Simulation summary

Within PBEsol, titanium substituting for lanthanum (Ti_La) in ZnFeLa2O6 (R-3) (1 out of 8) is found to have a substitution energy of 2.68 eV. Within LDA, ScK3H4F2 (P-1) (remark: doubtful) is found to have a directional harmonic mean hole mass ⟨1/mh*⟩⁻¹ of 1.763 mₑ. Within PBEsol, the (010) surface of CuNi3Sn2Sb (Cm) (8.0 Å film) is found to have a vacuum work function of 4.63 eV. Within HSE06, a (11-20)-oriented AgCo3 surface (P-6m2) (6.4 Å slab) (remark: doubtful: it includes the strain energy of another functional's geometry) is found to have a surface energy γ of 0.97 J m⁻². HfSeTe (P-3m1) was studied in r²SCAN+D3(BJ) (remark: doubtful: the gap is so narrow that the bands may be crossed or inverted), where its calculated bandgap equals 0.07 eV. A neutral oxygen vacancy (V_O) in LiO (P-6m2) (supercell size: 48 atoms, chemical potential limit: O-rich) was studied in r2SCAN (remark: doubtful: the cell, or its vacuum, may be too small for this result), where its E_f equals 0.22 eV. Within HSE06, zinc substituting for palladium (Zn_Pd) (11-fold site) in AlPd5Nb (P4/mmm) (1 out of 20) is found to have a D(E) averaged from about 0.4 eV below to about 0.4 eV above EF of 0.451 states/eV per atom. Within HSE03, a (110)-oriented La3NTeSe surface (P21/m) (7.6 Å slab) (remark: doubtful: it includes the strain energy of another functional's geometry) is found to have a surface energy γ of 0.64 J m⁻². Rb substituting for Ba (site 3 of 3) in Ba4Ta2O9 (P63/m) (1 in 8) was studied in r²SCAN+D3(BJ), where its total magnetic moment per cell equals 0.998 μB and its largest atomic spin magnetic moment equals 0.251 μB. ZrLi2Na2O4 (C2/m) was studied in GW (G₀W₀@r²SCAN), where its calculated largest Eg near the Fermi energy equals 5.405 eV and its calculated occupied-unoccupied gap equals 5.405 eV. Within HSEsol, a neutral chlorine vacancy (V_Cl) in TlSrSCl (R3m) (28-atom supercell) is found to have a total magnetic moment per cell of 1 μB and a largest atomic spin magnetic moment of 0.026 μB. Within HSE06, a (101)-oriented Sn4CuCo surface (P4/mmm) (3.6 Å slab) (remark: doubtful: it includes the strain energy of another functional's geometry) is found to have a surface energy γ of 0.42 J m⁻². HfTi2Te6 (P-31m) was studied in r²SCAN+D3(BJ), where its density ρ equals 6.797 g cm⁻³, its mean nearest-neighbour distance equals 2.789 Å, its lattice parameter a equals 6.668 Å, its lattice constant c equals 6.597 Å, its mean bond length at the Ti site for 6-fold coordination equals 2.781 Å and its mean bond length at the Hf site for 6-fold coordination equals 2.846 Å. Within r²SCAN+rVV10, a neutral platinum-on-magnesium antisite (Pt_Mg) in AlCuPtY3Mg3 (P3) (27 atoms per supercell, pure elements as reference) (remark: doubtful: it includes the strain energy of another functional's geometry) is found to have an E_f of -1.20 eV. a (001)-oriented Se surface (Cmcm) (11.3 Å slab) was studied in r2SCAN (remark: doubtful: it includes the strain energy of another functional's geometry), where its surface energy γ equals -0.15 J m⁻². In experiments on Se (P3121), the mean surface energy is 0.291 J/m² (sessile drop). Within LDA, Sn2Cu2PtNiSc2 (P-4m2) (remark: doubtful: it includes the strain energy of another functional's geometry) is found to have a mixing energy relative to ScPtCuSn and ScNiCuSn in the F-43m structure of 2.599 meV atom⁻¹. Within PBEsol, a slab model of the (110) surface of PdMoV2 (ca. 11 Å thick) is found to have a D(E) averaged from about 0.2 eV below to about 0.2 eV above EF of 1.067 states/eV per atom. Antimony substituting for tellurium (Sb_Te) (site 3 of 4) in Cd5MgS2Te4 (P3m1) (1 out of 12) was studied in r²SCAN+D3(BJ)-ATM (remark: doubtful: it includes the strain energy of another functional's geometry), where its substitution energy equals 1.72 eV. B1 MgSe was studied in r2SCAN, where its directional harmonic mean hole mass ⟨1/mh*⟩⁻¹ equals 0.402 mₑ, its GH equals 46.58 GPa, its Hill Young's modulus EH equals 113.2 GPa, its elastic stiffness coefficient c11 equals 124.8 GPa, its elastic stiffness coefficient c12 equals 37.02 GPa and its elastic stiffness coefficient c44 equals 48.46 GPa. a (010)-oriented SnCdGe2O6 surface (C2/c) (10.0 Å slab) was studied in LDA (remark: doubtful: it includes the strain energy of another functional's geometry), where its surface energy γ equals 0.64 J m⁻². Within r²SCAN+D3(BJ), a neutral selenium vacancy (V_Se) (site 2 of 6) in Al2Ga2TeSe3 (P3m1) (48-atom supercell) is found to have an avg. 1NN radial relaxation around the defect (+ outward, − inward) of -0.394 Å and a largest atomic shift in the host crystal of 0.394 Å. In substituting for Sn (11-fold site) in Sr3Sn5 (Cmcm) (1 in 20) was studied in r2SCAN, where its lattice parameter a equals 10.75 Å, its cell parameter along the b axis equals 8.702 Å, its lattice constant c equals 10.88 Å, its avg. dopant–NN distance (11 neighbors) equals 3.419 Å and its change in average atomic volume equals 0.189 %. tetragonal NbYO4 (I41/a) was studied in r2SCAN, where its lattice parameter a equals 5.198 Å, its lattice constant c equals 10.98 Å, its density ρ equals 5.502 g cm⁻³, its mean nearest-neighbour distance equals 1.951 Å and its shortest interatomic contact equals 1.873 Å. When NbYO4 (I41/a) is measured, a = 5.16, c = 10.91 Å (scheelite) and the density is 5.7 g/cm³ (fergusonite, tetragonal, natural mineral). Within PBEsol, titanium substituting for copper (Ti_Cu) in stannite-type ZnCu2GeS4 (1 out of 10) (remark: doubtful) is found to have a total magnetic moment per cell of 0.496 μB and a largest atomic spin magnetic moment of 0.118 μB.